Calculated properties

Crystal & Space group & Case & Functional & Remark & Result & experiment \\
\hline
one Sb atom filling a monovacancy 2.2 Å beneath the Nb(110) surface & - & - & RPBE on rescaled rev-vdW-DF2 geometries & the same calculation in rev-vdW-DF2 missed its lab check on pure metals & substitution energy E_sub with SbH3 gas minus 3/2 H2 as the Sb reservoir and solid Nb as the Nb reservoir -1.25 eV; segregation energy relative to the equivalent site 4.6 Å below the surface (negative if this site is favored) 0.51 eV & - \\
the aqueous half-reaction [CuI(H2O)4]⁺ + e⁻ ⇌ [CuI(H2O)3] + H2O & - & - & LC-ωPBE-D3(BJ)/SMD//B3LYP-D4 with no outer waters and a literature proton hydration energy & the same calculation in ωB97M-V/SMD missed its lab check; the method's mean absolute error on like measurements is 0.44 V & E°_red (vs. SHE) 0.88 V & - \\
monoclinic CuAl & C2/m & Co incorporated on the Cu sublattice, Cu(4i) site with dNN = 2.38 Å (to Al), cell angle β = 125° & PBEsol & not checked against measurements & ΔEf relative to the most stable Co site (Cu-rich limit set by E_f = 0 for a native defect) 0.00 eV; ΔEf relative to the most stable Co site (Al-rich limit set by E_f = 0 for a native defect) 0.00 eV; E_f − E_f,min for Co sites at mid-range chemical potentials 0.00 eV & - \\
isolated slab with 6 metal-atom layers built from bulk P21/c HfO2 in the (001) orientation & - & with 1 × (3 O → 2 N) substitution on each surface per 26 Å² cell & r2SCAN+rVV10 & not checked against measurements & mean cation–anion bond length in cation layer 1 (numbered from the surface, average of the two faces) 2.086 Å; mean cation–anion bond length in cation layer 2 (numbered from the surface, average of the two faces) 2.122 Å; mean cation–anion bond length in cation layer 3 (numbered from the surface, average of the two faces) 2.132 Å & - \\
Mo((CH3)3CN)2(N(CH3)2) adsorbed on Mo(111) & - & - & rev-vdW-DF2 & - & q_Bader(ads) -1.23 e; adsorbate-induced work function change, one adsorbate per 1.55 nm² -0.78 eV; maximum harmonic vibrational wavenumber of the adsorbate 3060 1/cm & - \\
clean NiSi(010) slab (Miller indices referred to the Pnma cell with b shortest) & - & O atom (in C3NiO3; bonded to C; one of 3 alike) of reacted Ni(CO)4 (split into C3NiO3 (on Ni and Si) and CO (on Ni)), at a coverage of 0.89/nm² & r2SCAN+rVV10 & the thin slab distorts; the surface is metastable, as it has a lower form; other products may be lower & interatomic distance between bonded O and C atoms 1.14 Å; z coordinate relative to the highest non-hydrogen atom of the slab without adsorbate 3.3 Å & - \\
gaseous InClBr2 & - & name: dibromochloroindium & ωB97M-V without VV10//ωB97X-D3(BJ) & - & dipole moment 0.47 D & - \\
gas-phase reaction SiH2(NEt2)2 → SiH3(NEt2) + EtN=CHMe & - & - & transition-state theory on r2SCAN-D4//PBE0-D3(BJ) & not checked against measurements & log10 k_uni (s⁻¹) in the high-pressure limit at 200 °C -18.0; log10 k_uni (s⁻¹) in the high-pressure limit at 300 °C -12.6; log10 k_uni (s⁻¹) in the high-pressure limit at 400 °C -8.7 & - \\
hexagonal titanium & P63/mmc & Al randomly substituted for Ti, mean over directions with stationary atoms, 12.0 defects for every 100 sites of the host lattice & LDA + Kubo-Greenwood on PBEsol geometries & not checked against measurements & ρ_res 135 μΩ·cm; residual resistivity per unit defect concentration 11 μΩ cm per % of sites & - \\
H_i near the pseudomorphic Si0.75Ge0.25/Si(001) interface & - & 8.3 Å deep in Si0.75Ge0.25 from interface 1, bonded to 2 Si in the +1 charge state and to 1 Si in the -1 state & TASK & one site in one model; a metastable level in HSE06; the same calculation in HSE06 missed its lab check & thermodynamic charge transition level ε(+1/0) referenced to the Si0.75Ge0.25 valence band maximum 0.54 eV; thermodynamic charge transition level ε(0/-1) referenced to the Si0.75Ge0.25 valence band maximum 0.14 eV & - \\
clean (110) surface of RuAl & - & surface Ru atom (bonded to 6 Al and 4 Ru, and to F and B of the adsorbate; 0.1 Å above the adsorbate-free surface's top heavy atom; one of 2 alike) beside intact adsorbed BF3, at a coverage of 1.00/nm² & PBEsol ΔSCF on r2SCAN+rVV10 geometries & its lab check passed, but had no case like this & Ru 3d5/2 BE shift from the substrate signal 0.03 eV & - \\
AbA-BcB-stacked parallel H-MoTe2 bilayer & - & stacking listed bottom to top, anions in uppercase, under an out-of-plane electric field D/ε0, positive pointing up, fixed atomic positions, step = top minus bottom vacuum potential, excluding the drop of the applied field itself & LDA & not checked against measurements & electrostatic potential difference at -2 V/nm (above minus below, excluding the applied field's own drop) -2598.5 mV; electrostatic potential difference at -1 V/nm (above minus below, excluding the applied field's own drop) -1333.8 mV; electrostatic potential difference at -0.4 V/nm (above minus below, excluding the applied field's own drop) -575.2 mV; electrostatic potential difference at 0 V/nm (above minus below, excluding the applied field's own drop) -69.4 mV; electrostatic potential difference at 0.4 V/nm (above minus below, excluding the applied field's own drop) 436.5 mV; electrostatic potential difference at 1 V/nm (above minus below, excluding the applied field's own drop) 1195.0 mV & - \\
cubic carbon & Fd-3m & at a fixed hydrostatic pressure of −2 GPa & RPBE & - & cell parameter a 3.594 Å & C (cubic, Fd-3m) at ambient pressure: a = 3.57 Å (298 K) \\
adsorbate-free Rh (111) facet & - & surface Rh atom (bonded to H and 9 Rh, and to C of the adsorbate; 0.1 Å above the adsorbate-free surface's top heavy atom) beside intact adsorbed CH2, at a coverage of 1.01/nm² & PBEsol ΔSCF on r2SCAN+rVV10 geometries & at best metastable, as a reacted form is lower & BE(Rh 3d5/2) relative to the Fermi edge with single-line experimental calibration 307.11 eV; Rh 3d5/2 BE shift from the substrate signal -0.11 eV & - \\
InAs:Zn (F-43m, N_Zn = 6.6×10²⁰ cm⁻³, 3.7% of In sites) & - & periodic impurity array (q = 0), undoped r2SCAN+rVV10 latt. params., w/o SOC & TASK on r2SCAN geometries & the same calculation in HSE06 missed its lab check & absorption-edge blueshift 0.400 eV; optical effective mass of holes m*_opt 0.470 m₀; bare plasma frequency ωp 1.39 eV & - \\
bare C54-TiSi2(001) slab & - & reaction [C4H9S]* + Ru(tmm)(CO)3 → [C4H9S]Ru(tmm)(CO)2* + CO (Ru(tmm)(CO)3 = tricarbonyl(trimethylenemethane)ruthenium) at a full inhibitor layer of butanethiol (bound by BuSH → C4H9S* + H*; 5.1 per nm²), less one molecule per cell,, cell footprint 1.57 nm², gas pressure set to 10 Pa & transition-state theory on optB88-vdW//r2SCAN+rVV10 & not checked against measurements; a higher saddle may lie on the way; an unconfirmed saddle; other bonds change too; the slab has a lower form; with estimated vibrations & log10(net TOF / s⁻¹) at 150 °C, without competing reactions -15.3; log10(net TOF / s⁻¹) at 250 °C, without competing reactions -12.8; log10(net TOF / s⁻¹) at 350 °C, without competing reactions -11.1 & - \\